Computed values

## Mo₂C₈O₂NCl₄ (Cmmm)
r2SCAN, for the best-conducting or the mean polarisation results
lowest plasmon excitation energy (polarization-averaged or polarized along the best-conducting direction): 2.40 eV

## TiGaAl₂ (I4/mmm)
r2SCAN, for the best-conducting or the mean polarisation results
remark: above a zero of ε1 at 1.01 eV that is too damped to count
lowest plasmon excitation energy (polarization-averaged or polarized along the best-conducting direction): 15.98 eV

## BaAcC₄ (C2/m), wavelength: 633, thickness: 10
r2SCAN, for the best-conducting or the mean polarisation results
lowest plasmon excitation energy (polarization-averaged or polarized along the best-conducting direction): 2.24 eV

## Sc6N5 (C2/m)
r2SCAN, for the best-conducting or the mean polarisation results
remark: above a zero of ε1 at 1.30 eV that is too damped to count
lowest plasmon excitation energy (polarization-averaged or polarized along the best-conducting direction): 13.27 eV

## Zr₄Mo (P1̄)
r2SCAN, for the best-conducting or the mean polarisation results
lowest plasmon excitation energy (polarization-averaged or polarized along the best-conducting direction): 9.56 eV

## Tb₄HfAl₁₅ (R3̄m)
r2SCAN, for the best-conducting or the mean polarisation results
remark: above a zero of ε1 at 0.67 eV that is too damped to count
lowest plasmon excitation energy (polarization-averaged or polarized along the best-conducting direction): 15.34 eV

## BaSrLa₂O₄ (P4/mmm)
r2SCAN, for the best-conducting or the mean polarisation results
lowest plasmon excitation energy (polarization-averaged or polarized along the best-conducting direction): 2.19 eV

## Sr₂NbO₄ (I4/mmm), wavelength: 633, thickness: 10
PBEsol, for the best-conducting or the mean polarisation results
lowest plasmon excitation energy (polarization-averaged or polarized along the best-conducting direction): 1.71 eV

## U₂Fe₃Co (R3̄m)
r2SCAN, for the best-conducting or the mean polarisation results
remark: above a zero of ε1 at 0.49 eV that is too damped to count
lowest plasmon excitation energy (polarization-averaged or polarized along the best-conducting direction): 15.31 eV

## La₄GeSe₃ (Pm3̄m)
r2SCAN+rVV10, for the best-conducting or the mean polarisation results
remark: above a zero of ε1 at 1.39 eV that is too damped to count
lowest plasmon excitation energy (polarization-averaged or polarized along the best-conducting direction): 11.94 eV

## Ti₃O₂NF₃ (Cmmm)
r2SCAN, for the best-conducting or the mean polarisation results
lowest plasmon excitation energy (polarization-averaged or polarized along the best-conducting direction): 2.31 eV

## Ti5GeN4 (P63/mmc)
r2SCAN, for the best-conducting or the mean polarisation results
remark: above a zero of ε1 at 3.26 eV that is too damped to count
lowest plasmon excitation energy (polarization-averaged or polarized along the best-conducting direction): 13.73 eV

## La₄In₃ (I4/mmm)
r2SCAN, for the best-conducting or the mean polarisation results
remark: above a zero of ε1 at 0.51 eV that is too damped to count
lowest plasmon excitation energy (polarization-averaged or polarized along the best-conducting direction): 11.54 eV

## Mg₄Hf₁₁N₁₆ (I4/mmm)
r2SCAN, for the best-conducting or the mean polarisation results
lowest plasmon excitation energy (polarization-averaged or polarized along the best-conducting direction): 1.98 eV

## V₂Se (P4/nmm)
r2SCAN+rVV10, for the best-conducting or the mean polarisation results
remark: above a zero of ε1 at 0.31 eV that is too damped to count
lowest plasmon excitation energy (polarization-averaged or polarized along the best-conducting direction): 21.88 eV

## MnPtGe (F4̄3m)
r2SCAN, for the best-conducting or the mean polarisation results
remark: above a zero of ε1 at 1.84 eV that is too damped to count
lowest plasmon excitation energy (polarization-averaged or polarized along the best-conducting direction): 15.55 eV

## Ca2Hf2ON3 (R-3m)
r2SCAN, for the best-conducting or the mean polarisation results
lowest plasmon excitation energy (polarization-averaged or polarized along the best-conducting direction): 1.80 eV

## Mg7Ga3 (P63mc)
r2SCAN, for the best-conducting or the mean polarisation results
lowest plasmon excitation energy (polarization-averaged or polarized along the best-conducting direction): 12.32 eV

## CdIn (I4₁md), wavelength: 633, thickness: 10
PBEsol, for the best-conducting or the mean polarisation results
lowest plasmon excitation energy (polarization-averaged or polarized along the best-conducting direction): 8.77 eV

## SrPtSb (P6̄m2)
r2SCAN, for the best-conducting or the mean polarisation results
remark: above a zero of ε1 at 0.97 eV that is too damped to count
lowest plasmon excitation energy (polarization-averaged or polarized along the best-conducting direction): 3.32 eV

## LiCuGa₂ (Fm3̄m)
r2SCAN+rVV10, for the best-conducting or the mean polarisation results
remark: above a zero of ε1 at 1.42 eV that is too damped to count
lowest plasmon excitation energy (polarization-averaged or polarized along the best-conducting direction): 13.91 eV

## Cu₃ZnS₈ (R3̄)
r2SCAN, for the best-conducting or the mean polarisation results
lowest plasmon excitation energy (polarization-averaged or polarized along the best-conducting direction): 1.66 eV

## LuSe2 (Immm)
r2SCAN, for the best-conducting or the mean polarisation results
lowest plasmon excitation energy (polarization-averaged or polarized along the best-conducting direction): 2.85 eV